{"formula": "vacancy-ordered double perovskite rubidium hexabromopalladate", "sg": "Fm-3m", "case": "(331) slab", "xc": "r²SCAN+rVV10", "γ_surf [J m-2]": 0.22}
{"formula": "monoclinic palladium selenate (PdSeO4)", "sg": "C2/c", "xc": "optB86b-vdW", "formation enthalpy [eV/atom]": -0.52}
{"formula": "monoclinic Zr6Sb2N", "sg": "C2/m", "case": "(001) slab", "xc": "r²SCAN", "γ_surf [J m-2]": 1.66}
{"formula": "orthorhombic bismuth indate (BiInO3)", "sg": "Pna2_1", "xc": "r²SCAN", "αV/3 at 300 K (r2SCAN, full QHA) [ppm/K]": 10.5, "fraction of the positive contribution to thermal expansion canceled by modes with negative Grüneisen parameters at 300 K (r2SCAN) [%]": 4}
{"formula": "monoclinic Ni32B24C", "sg": "C2", "case": "no spin", "xc": "r²SCAN", "volume per atom [A^3/atom]": 8.3}
{"formula": "trigonal ditantalum nitride (Ta2N)", "sg": "P-31m", "case": "(11-21) slab, another cut", "xc": "r²SCAN", "γ_surf [J m-2]": 2.47}
{"formula": "monoclinic Pb3CuGe5O14", "sg": "C2/c", "xc": "r²SCAN", "formation enthalpy [eV/atom]": -1.61}
{"formula": "monoclinic BaTbAgS3", "sg": "C2/m", "xc": "r²SCAN+rVV10", "ρ [g/cm3]": 5.65, "E_hull (compound itself excluded from the hull) [meV atom⁻¹]": 19}